Relaxed structures from a DFT study of an N vacancy near the interface of Si3N4 on Si(111)

They can include metastable forms and reference structures, such as a clean host or a free molecule. Learned potentials proposed many of the starting structures, and made any amorphous part.

A periodic cell (H50N165Si344, charge -1), relaxed in HSE06:
559
Lattice="11.5491 13.3358 0 -11.5491 13.3358 0 -0.9832 0.6514 26.3475" pbc="T T T"
Si -4.101 6.487 0.437
Si -0.403 6.664 0.443
Si 1.607 3.387 0.464
Si 1.625 16.712 0.497
Si -4.105 19.84 0.466
Si -0.39 20.01 0.498
Si 3.607 6.906 0.572
Si 1.78 10.164 0.647
Si 3.633 20.248 0.583
Si -5.851 10.201 0.714
Si 5.711 10.221 0.706
Si -0.315 13.641 0.731
Si 11.229 13.644 0.696
Si -6.258 16.935 0.704
Si 5.298 16.922 0.701
Si 1.804 23.511 0.679
Si -8.058 13.528 0.759
Si 3.502 13.509 0.756
Si -2.221 10.229 0.925
Si -2.209 23.567 0.933
Si -2.195 3.368 0.964
Si -2.195 16.715 1.006
Si -4.055 13.517 1.145
Si 7.485 13.505 1.104
Si 1.641 5.677 1.185
Si -0.232 8.981 1.25
Si 1.662 19.012 1.195
Si -0.215 22.33 1.268
Si -4.063 8.841 1.383
Si 7.488 8.853 1.389
Si 3.699 9.099 1.433
Si -7.845 9.092 1.47
Si -9.969 12.399 1.486
Si -6.08 12.403 1.539
Si 1.585 12.385 1.482
Si -6.098 19.097 1.531
Si 5.466 19.084 1.528
Si -2.211 5.646 1.574
Si 5.471 12.403 1.562
Si -8.062 15.726 1.553
Si 3.501 15.707 1.562
Si -4.279 15.809 1.611
Si 7.279 15.794 1.585
Si -2.215 18.995 1.607
Si -0.215 2.404 1.694
Si -0.212 15.741 1.719
Si -2.11 12.417 1.797
Si 9.436 12.429 1.776
Si 1.666 5.691 3.668
Si -0.224 9.01 3.708
Si 1.677 19.027 3.672
Si -0.221 22.354 3.72
Si -4.095 8.98 3.786
Si 7.448 8.99 3.79
Si 3.64 9.059 3.801
Si 3.645 22.389 3.825
Si -2.195 5.709 3.917
Si -9.919 12.4 3.86
Si -6.063 12.412 3.881
Si 1.634 12.395 3.856
Si 5.485 12.416 3.899
Si -7.994 15.731 3.902
Si 3.561 15.724 3.909
Si -4.161 15.761 3.947
Si 7.392 15.751 3.929
Si -6.041 19.092 3.892
Si -2.2 19.055 3.938
Si 5.522 19.081 3.89
Si -0.244 2.383 4.008
Si -0.241 15.721 4.026
Si -2.122 12.393 4.077
Si 9.425 12.4 4.062
Si 1.697 7.91 4.53
Si 1.697 21.245 4.538
Si 3.565 4.624 4.634
Si -2.147 7.946 4.616
Si -4.124 11.249 4.595
Si -7.976 11.276 4.611
Si 3.574 11.274 4.616
Si 7.426 11.257 4.602
Si -0.232 17.972 4.647
Si 3.575 17.956 4.633
Si -2.151 21.296 4.618
Si -0.232 4.628 4.652
Si -6.014 7.954 4.679
Si 5.525 7.966 4.679
Si -0.214 11.209 4.676
Si -9.877 14.599 4.739
Si -6.065 14.627 4.702
Si -2.216 14.644 4.746
Si 1.675 14.593 4.74
Si 5.49 14.63 4.714
Si 9.335 14.644 4.746
Si -4.135 17.97 4.716
Si 7.426 17.956 4.711
Si -0.219 24.552 4.684
Si 1.689 7.92 6.928
Si 1.688 21.254 6.929
Si -0.265 4.61 7.022
Si 3.577 4.607 7.024
Si -2.173 7.942 6.983
Si -6.03 7.959 7.029
Si 5.507 7.974 7.033
Si -7.963 11.28 6.955
Si -4.139 11.281 6.971
Si -0.239 11.275 7.015
Si 3.587 11.286 6.963
Si 7.408 11.294 6.98
Si 3.589 17.942 7.02
Si -0.269 17.96 7.007
Si -2.183 21.294 6.978
Si -0.245 24.615 7.027
Si -4.108 4.615 7.058
Si -9.876 14.616 7.085
Si -6.042 14.626 7.051
Si -2.217 14.629 7.093
Si 1.673 14.614 7.085
Si 5.509 14.635 7.066
Si 9.333 14.627 7.097
Si -4.122 17.97 7.056
Si -2.198 10.178 7.711
Si 1.684 10.156 7.721
Si -0.248 20.18 7.744
Si -2.208 23.521 7.726
Si 1.683 23.488 7.719
Si -4.112 6.841 7.796
Si -0.235 6.831 7.757
Si 3.598 6.819 7.803
Si -6.052 10.191 7.799
Si 5.498 10.204 7.815
Si -11.813 13.523 7.841
Si -7.943 13.477 7.796
Si -0.268 13.519 7.835
Si 3.605 13.484 7.809
Si -2.204 16.851 7.85
Si 1.641 16.86 7.826
Si -4.119 20.199 7.795
Si 3.603 20.155 7.792
Si -2.194 3.501 7.882
Si 1.645 3.515 7.859
Si -4.145 13.494 7.863
Si 7.403 13.503 7.883
Si -6.026 16.85 7.853
Si 5.53 16.855 7.878
Si -2.202 10.183 10.036
Si 1.677 10.201 10.044
Si 1.678 23.524 10.044
Si -4.14 6.829 10.147
Si -0.239 6.823 10.107
Si -7.925 13.469 10.129
Si 3.618 13.491 10.146
Si -4.147 20.198 10.145
Si -0.261 20.181 10.086
Si -2.224 23.529 10.053
Si 1.627 3.52 10.241
Si 3.613 6.801 10.172
Si -6.057 10.193 10.163
Si 5.485 10.221 10.184
Si -11.809 13.561 10.212
Si -0.268 13.562 10.205
Si -5.992 16.845 10.234
Si -2.231 16.838 10.221
Si 1.614 16.88 10.191
Si 3.618 20.134 10.157
Si -2.228 3.471 10.265
Si -4.151 13.488 10.26
Si 7.388 13.516 10.282
Si 5.571 16.846 10.269
Si -0.254 9.084 10.719
Si -0.27 22.433 10.72
Si -7.997 9.034 10.836
Si 3.548 9.048 10.833
Si -4.106 9.068 10.839
Si -7.947 15.7 10.83
Si 3.575 15.738 10.812
Si -2.196 5.738 10.874
Si -9.86 12.404 10.88
Si -2.178 12.371 10.89
Si 1.681 12.421 10.891
Si 9.365 12.388 10.879
Si -2.211 19.097 10.867
Si -4.127 22.425 10.896
Si 1.676 5.759 11.015
Si 1.655 19.119 10.961
Si -0.298 2.44 11.145
Si -6.078 12.369 11.109
Si 5.462 12.399 11.146
Si -0.311 15.801 11.078
Si -6.004 19.059 11.077
Si 5.532 19.066 11.107
Si -4.11 15.691 11.16
Si 7.439 15.692 11.254
Si -0.271 9.076 13.009
Si -0.3 22.44 13.01
Si 3.472 9.076 13.14
Si -7.946 15.692 13.127
Si 3.517 15.765 13.1
Si -2.202 5.799 13.193
Si -4.15 9.08 13.159
Si -2.16 12.336 13.218
Si 9.378 12.345 13.196
Si -9.873 12.461 13.218
Si 1.656 12.481 13.233
Si -2.214 19.179 13.187
Si -4.197 22.447 13.234
Si 3.472 22.393 13.152
Si 1.729 19.194 13.331
Si 1.763 5.8 13.404
Si -6.143 12.329 13.546
Si -0.356 15.944 13.498
Si -5.95 19.056 13.502
Si -0.333 2.537 13.598
Si 5.371 12.396 13.595
Si -4.071 15.643 13.645
Si 5.567 19.082 13.553
Si 7.399 15.642 13.81
Si -2.176 8.042 13.876
Si -0.19 11.245 13.91
Si -2.206 21.417 13.903
Si -0.191 24.604 13.898
Si 5.384 8.043 14.003
Si -6.117 8.1 14.002
Si -4.098 11.25 14.012
Si 7.433 11.311 14.024
Si -9.877 14.712 14.037
Si 1.579 14.759 14.001
Si 1.546 8.061 14.077
Si -7.897 17.823 14.069
Si 3.559 17.901 14.069
Si 1.513 21.426 14.066
Si -0.266 5.015 14.218
Si -8.148 11.13 14.175
Si 3.386 11.155 14.185
Si -0.269 18.402 14.179
Si -3.939 4.67 14.336
Si -2.001 14.39 14.307
Si -6.216 14.561 14.335
Si 5.205 14.678 14.312
Si -3.906 17.999 14.335
Si 9.496 14.34 14.378
H -3.925 11.055 15.483
H 7.709 11.197 15.485
N -1.852 8.213 15.593
N -6.147 8.699 15.627
N 0.167 11.192 15.642
N -1.859 21.57 15.615
N 0.212 24.549 15.624
N 5.101 8.368 15.655
N -9.553 14.808 15.737
N 1.663 14.979 15.738
N -7.968 17.229 15.677
N 3.275 17.424 15.695
N -0.559 5.846 15.833
N 1.057 8.408 15.797
N -8.513 10.454 15.816
N 3.018 10.491 15.806
H -4.401 15.486 15.801
N -0.534 19.218 15.8
N 1.054 21.762 15.799
N 9.836 13.408 15.89
N -1.648 13.574 15.868
N 4.464 14.838 15.929
N -3.502 4.894 16.029
H -2.142 9.113 15.961
N -3.434 18.151 16.026
H -2.206 22.431 16.022
N -6.732 14.578 16.069
H -5.395 8.342 16.209
Si -0.408 7.599 16.31
H 5.599 7.766 16.303
Si 1.381 10.084 16.32
H 1.443 14.179 16.334
Si -8.163 15.599 16.303
Si 3.059 15.787 16.268
Si -0.413 20.958 16.321
Si 1.37 23.43 16.327
H -9.951 14.126 16.387
H -0.425 3.11 16.577
Si -1.876 5.008 16.639
Si -7.214 9.583 16.637
Si 4.458 9.712 16.582
N 6.873 15.719 16.579
H -0.307 16.47 16.604
Si -1.807 18.35 16.629
Si -0.519 12.377 16.69
H 7.753 15.232 16.665
Si -0.485 25.697 16.697
N -1.384 3.349 16.796
N -4.353 15.593 16.811
N -1.255 16.73 16.85
N 5.586 10.825 17.022
Si 8.765 12.982 17.238
Si -2.732 13.361 17.206
H 6.102 13.443 17.221
Si 5.565 14.806 17.248
Si 7.011 17.348 17.182
N -4.461 13.02 17.272
Si -4.406 17.285 17.262
Si -7.475 17.755 17.261
Si 3.913 17.841 17.259
Si -5.563 14.497 17.373
N 5.531 18.007 17.427
H -3.342 7.88 17.531
H 3.402 7.912 17.546
N -5.872 17.971 17.501
H 3.232 20.993 17.537
H 2.074 5.543 17.634
H -7.989 12.45 17.608
H -3.348 21.197 17.567
N -6.293 10.581 17.689
N -1.829 11.915 17.689
H 3.816 12.121 17.721
N -10.794 13.081 17.714
H 1.928 18.877 17.727
N 0.759 12.977 17.752
N 3.682 21.865 17.805
N -1.639 25.122 17.8
N 3.799 8.787 17.88
Si 6.771 11.504 17.909
N -8.241 16.237 17.881
N 3.149 16.321 17.889
N 3.011 5.571 18.013
N -0.69 8.126 18.046
N 1.041 10.343 18.029
Si -4.898 11.517 18.042
N 1.041 23.736 18.032
N 2.875 18.976 18.071
N -0.675 21.493 18.064
Si -2.007 2.642 18.222
N -1.995 5.789 18.169
H 0.472 13.832 18.219
H -11.15 13.904 18.192
N -1.925 19.15 18.152
N 9.162 14.316 18.303
Si -1.876 16.063 18.287
Si -2.261 7.423 18.395
N -2.132 14.386 18.439
Si -2.247 20.771 18.42
N -3.667 10.368 18.533
N -8.283 12.164 18.534
N 3.361 12.021 18.621
N 8.085 16.921 18.561
N -3.346 16.964 18.648
N -3.609 23.66 18.6
Si 1.681 11.839 18.726
Si -9.946 11.933 18.719
H -1.534 5.333 18.946
H -1.356 18.727 18.875
H 0.079 3.377 19.04
Si 0.11 9.306 19.039
N -6.378 14.783 19.011
N 5.098 14.97 18.972
Si -2.273 11.212 19.149
Si 0.129 22.673 19.056
Si -7.052 11.164 19.193
H 0.241 16.755 19.151
Si -2.231 24.497 19.231
Si -7.1 8.4 19.315
N 6.011 12.206 19.341
N -0.685 2.794 19.355
N -5.409 8.129 19.366
Si 4.486 8.53 19.391
Si -7.737 15.925 19.442
Si 3.712 15.972 19.445
N -0.582 16.249 19.438
N -5.389 21.495 19.437
N -5.618 12.077 19.491
H -4.187 14.409 19.549
Si 3.144 5.621 19.717
Si -4.184 9.256 19.672
Si -4.141 22.591 19.735
Si 4.501 11.557 19.836
Si 6.236 13.901 19.768
Si 3.057 18.962 19.772
Si -2.824 14.006 19.948
Si 8.52 13.973 19.853
H -9.82 14.999 19.919
N -3.067 7.771 19.987
N -1.195 10.124 20.005
H 1.799 14.754 19.977
N -3.038 21.091 20.034
Si -3.798 4.171 20.109
N 3.729 7.195 20.111
N -1.144 23.435 20.083
N -4.969 5.427 20.24
Si -5.932 13.598 20.167
Si -3.724 17.532 20.182
N 3.721 20.491 20.182
N -7.391 9.832 20.281
N -2.921 12.327 20.326
N -7.437 17.528 20.26
N 4.018 17.549 20.282
N -4.904 18.773 20.323
N 1.185 8.947 20.377
N 4.233 9.891 20.442
N 8.676 12.315 20.373
N 1.236 22.357 20.364
N 1.589 6.087 20.531
Si -4.717 7.018 20.457
N 1.53 11.866 20.475
N -10.019 11.972 20.453
N -9.055 15.346 20.488
N 2.442 15.346 20.491
Si -4.698 20.375 20.513
N 1.528 19.477 20.577
Si 2.242 7.666 20.847
H -2.467 7.864 20.811
H -2.424 21.175 20.848
Si -1.235 3.12 20.928
N -2.295 4.51 20.865
Si 2.22 21.046 20.869
N 9.069 15.15 21.047
Si -1.145 16.504 21.005
N -2.236 17.866 20.957
N -4.331 9.93 21.212
N -2.351 15.16 21.159
N -4.747 16.582 21.23
N 6.75 16.613 21.208
Si -6.007 17.762 21.23
Si 5.484 17.778 21.203
N 7.247 9.932 21.272
N 4.298 12.506 21.267
N -7.15 12.97 21.256
Si 1.322 10.395 21.4
Si 1.391 23.831 21.388
N 6.414 14.094 21.495
Si -8.75 12.52 21.614
N -4.951 13.996 21.572
N 0.278 3.894 21.708
Si -3.803 11.547 21.71
Si 7.837 11.523 21.746
Si 2.683 12.372 21.744
Si 0.653 5.543 21.846
Si -1.375 10.068 21.776
N 0.364 17.248 21.811
Si -1.278 23.388 21.84
Si 7.557 15.31 21.933
Si 0.692 18.911 21.944
Si -7.763 9.66 22.041
Si -3.911 15.305 21.971
N -5.011 7.347 22.134
Si 3.764 9.628 22.151
Si -9.434 15.307 22.194
Si 2.078 15.312 22.193
N -5.014 20.711 22.19
N -8.774 10.956 22.344
N 2.769 8.181 22.412
Si 5.454 13.066 22.399
N 2.736 21.619 22.412
Si -2.131 5.014 22.463
N -0.855 6.191 22.466
Si -4.932 8.969 22.543
N 0.091 10.395 22.52
N 2.611 10.813 22.491
Si -2.096 18.369 22.549
N -2.438 11.148 22.61
Si -6.041 13.146 22.567
N -0.808 19.526 22.575
Si -4.94 22.335 22.598
N 0.208 23.73 22.562
N -2.349 24.478 22.648
N 2.457 13.689 22.721
N -1.973 8.667 22.753
N -9.095 13.691 22.758
N -1.901 22.008 22.816
N -6.327 18.321 22.881
N 5.191 18.32 22.866
N -5.014 11.888 23
N 6.606 11.948 22.966
H 2.545 5.396 23.125
N -6.454 9.544 23.066
H 2.647 18.828 23.118
N 5.099 9.593 23.159
N 0.612 15.237 23.193
N -10.915 15.276 23.16
N -8.188 16.041 23.248
N 3.325 16.031 23.245
N -1.617 3.582 23.345
N -3.486 5.493 23.292
N 1.634 5.823 23.27
N -3.467 18.853 23.341
N 1.728 19.22 23.309
Si 0.085 3.529 23.434
Si -5.082 6.102 23.375
N -1.582 16.943 23.422
Si -5.067 19.452 23.409
Si 0.112 16.841 23.501
Si -1.081 7.442 23.621
N 7.802 15.21 23.624
N -3.72 15.241 23.671
Si -1.035 20.789 23.706
Si 1.951 7.48 23.775
Si -2.649 9.901 23.795
Si 2.004 20.874 23.804
Si -2.598 23.246 23.832
N 4.952 13.848 23.881
N -6.569 13.912 24.011
Si -8.232 14.426 24.024
Si 3.32 14.404 23.996
Si -7.124 17.193 24.006
Si 4.409 17.167 23.992
N 0.411 8.168 24.111
N -4.264 9.524 24.087
Si -5.596 10.652 24.067
Si 6.01 10.733 24.081
N -4.227 22.913 24.113
Si 0.176 9.904 24.17
N 0.455 21.518 24.192
Si 0.232 23.254 24.218
Si -2.433 2.646 24.541
Si 6.338 14.781 24.48
Si -5.173 14.863 24.56
Si -2.409 15.998 24.597
N 5.582 16.237 24.842
N -1.386 10.122 24.917
Si 0.61 15.032 24.899
Si -10.951 15.067 24.87
N -5.929 16.317 24.889
Si -3.186 5.673 24.974
H 3.863 7.948 24.956
H 2.023 11.114 24.953
H -9.479 11.167 25
Si -3.178 19.031 25.025
H 3.929 21.335 24.993
N -1.334 23.486 24.956
N 0.609 3.501 25.128
N -4.798 6.436 25.136
N -1.857 6.836 25.111
N 2.938 7.592 25.175
H -6.601 12.247 25.215
H 4.979 12.315 25.23
N 0.656 16.807 25.168
H 6.267 16.883 25.23
H -5.244 16.988 25.232
N -4.796 19.785 25.172
N -1.848 20.193 25.172
N 3.001 20.979 25.194
N -1.19 1.462 25.316
N 1.117 10.791 25.262
H -1.417 11.052 25.316
H -8.13 18.92 25.32
H 3.464 18.916 25.313
N 1.173 24.147 25.299
H -1.368 24.425 25.333
N -6.48 11.247 25.378
N 5.135 11.323 25.4
N -9.381 14.347 25.371
N 2.188 14.305 25.364
N -1.18 14.799 25.357
N -7.649 18.031 25.393
N 3.925 18.017 25.389
N -3.006 4.008 25.563
H -3.871 13.321 25.609
H 7.626 13.253 25.579
N -2.998 17.363 25.607
H -3.395 11.271 25.835
H 8.181 11.267 25.842
N 7.022 14.03 25.809
N -4.463 14.099 25.865
